{"compound": "a free-standing (100) film of 8 cation layers cut from anatase (I41/amd) TiO2", "system": "2×1 cell, with 4 HF taken up on each face per 72 Å² cell", "method": "one-shot HSE06 on r2SCAN+rVV10 orbitals and geometries", "remark": "not checked against measurements; these methods wrongly put other TiO2 phases below rutile", "energy relative to the bulk rutile (P42/mnm) phase and free HF at 0 K [meV per cation]": -212.7, "energy of the crystal that it was cut from relative to the bulk rutile (P42/mnm) phase [meV per cation]": -90.5}